Calculated properties

## orthorhombic HfO2 (Pca2_1, #29), polar o-phase (b < c < a setting), (001)[010] shear, remaining stresses relaxed
DFT-r2SCAN results
bond distance r_Hf–O (bond with the largest elongation, shear strain 0%): 2.227 Å
bond distance r_Hf–O (bond with the largest elongation, shear strain 1.4%): 2.238 Å
bond distance r_Hf–O (bond with the largest elongation, shear strain 3.5%): 2.258 Å
bond distance r_Hf–O (bond with the largest elongation, shear strain 7%): 2.301 Å
bond distance r_Hf–O (bond with the largest elongation, shear strain 8.8%): 2.331 Å
bond distance r_Hf–O (bond with the largest elongation, shear strain 10.5%): 2.376 Å